First-principles data

r2SCAN+rVV10 gives the hexagonal CdSe(10-10)/tetragonal BaTe2(100) interface a work of separation of 0.797 J/m², a shortest distance across of 2.79 Å and an interface dipole of 0.336 eV.

r2SCAN+rVV10 predicts that the orthorhombic LaInO3(001)/tetragonal CuInSe2(110) interface, lattice match 2 has a work of separation of 1.18 J/m², a shortest distance across of 1.94 Å and an interface dipole of -0.695 eV.

r2SCAN+rVV10 predicts that the rhombohedral Ti2O3(01-12)/monoclinic AlGa3N4(010) [wurtzite (11-20)] interface (remark: this method failed a lab check: work of separation) has a work of separation of 2.55 J/m².

r2SCAN+rVV10 predicts that the cubic HoAuSn(110)/cubic GaP(110) interface has a work of separation of 1.38 J/m², a shortest distance across of 2.58 Å and an interface dipole of -0.934 eV.

r2SCAN+rVV10 gives the orthorhombic LaRh(010)/W(110) (Im-3m) interface a work of separation of 2.80 J/m², a shortest distance across of 2.52 Å and a contact potential of -2.16 eV.

r2SCAN+rVV10 predicts that the hexagonal NdGa2(10-11)/orthorhombic Ag2SeO4(011) interface (remark: this method failed a lab check: work of separation) has a work of separation of 2.15 J/m².

r2SCAN+rVV10 predicts that Nb(110) on KBr(001) (rock salt structure) (remark: this method failed a lab check: a work of adhesion's change between two substrates) has a work of separation of 0.460 J/m², a work of adhesion (at most twice the metal's surface energy) of 0.455 J/m² and a contact angle of 145 degrees.

r2SCAN+rVV10 gives the cubic PrMg(100)/cubic ZrRh3(100) interface a work of separation of 4.05 J/m², a shortest distance across of 2.83 Å and a contact potential of -2.24 eV.

r2SCAN+rVV10 gives the cubic Rh(110)/hexagonal ScTe(10-10) interface a work of separation of 2.63 J/m², a shortest distance across of 2.45 Å and a contact potential of 1.03 eV.

r2SCAN+rVV10 predicts that the tetragonal BaCu2O2(112)/tetragonal Ca4P2O(101) interface has a work of separation of 1.60 J/m², a shortest distance across of 2.19 Å and an interface dipole of 0.683 eV.

r2SCAN+rVV10 predicts that the hexagonal Sc2O2S(0001)/trigonal La2O3(0001) interface has a work of separation of 0.719 J/m², a shortest distance across of 2.10 Å and an interface dipole of 0.955 eV.

r2SCAN+rVV10 predicts that Fd-3m TiW(100) [bcc (100)] on P4/mbm KAlF4(001) (remark: this method failed a lab check: work of separation) has a work of separation of 0.157 J/m².

r2SCAN+rVV10 gives the hexagonal Nb2AlC(0001)/orthorhombic Cu3Al(100) interface a work of separation of 4.36 J/m², a shortest distance across of 2.56 Å and a contact potential of 0.0791 eV.

r2SCAN+rVV10 predicts that P-3m1 Ni2In3(0001) on P6/mmm HfB2(10-11) has a work of separation of 2.10 J/m², a shortest distance across of 2.11 Å and a contact potential of -0.00535 eV.

r2SCAN+rVV10 gives the hexagonal ZrNi3(0001)/tetragonal MoSi2(001) interface, lattice match 2 a work of separation of 4.19 J/m², a shortest distance across of 2.21 Å and a contact potential of 0.0903 eV.

r2SCAN+rVV10 predicts that the cubic Sc3InN(100)/tetragonal Ba3SiO5(001) interface (remark: this method failed a lab check: work of separation) has a work of separation of 1.10 J/m².

r2SCAN+rVV10 predicts that P21/m HfSe3(101) on F-43m AlAs(110), fit 2 has a work of separation of 0.446 J/m², a shortest distance across of 2.46 Å and an interface dipole of 0.452 eV.

r2SCAN+rVV10 predicts that the hexagonal YSi2(10-10)/cubic Au(110) interface, lattice match 4 has a work of separation of 2.65 J/m², a shortest distance across of 2.43 Å and a contact potential of -0.503 eV.

r2SCAN+rVV10 predicts that Fm-3m LaH2(110) on Fddd TiSi2(111), fit 2 has a work of separation of 1.63 J/m², a shortest distance across of 1.64 Å and a contact potential of -2.80 eV.

r2SCAN+rVV10 gives the tetragonal ZrAl3(001)/cubic SrTiO3(100) interface (remark: this method failed a lab check: work of separation) a work of separation of 2.44 J/m².

r2SCAN+rVV10 predicts that the tetragonal BaAu2O4(110)/cubic CsCl(110) interface has a work of separation of 0.489 J/m², a shortest distance across of 2.36 Å and an interface dipole of 1.70 eV.

r2SCAN+rVV10 predicts that the ZnTiO3(10−14)–Cu(111) interface (remark: this method failed a lab check: a work of adhesion's change between two substrates) has a work of separation of 1.08 J/m², a work of adhesion (at most twice the metal's surface energy) of 1.08 J/m² and a contact angle of 115 degrees.

r2SCAN+rVV10 predicts that the cubic Li3NbO4(110)/cubic NbFeSb(110) interface has a work of separation of 0.887 J/m², a shortest distance across of 2.02 Å and an interface dipole of -1.06 eV.

r2SCAN+rVV10 gives the rhombohedral LiRhO2(10-14)/cubic MgS(100) interface, lattice match 2 a work of separation of 1.11 J/m², a shortest distance across of 2.07 Å and an interface dipole of -0.383 eV.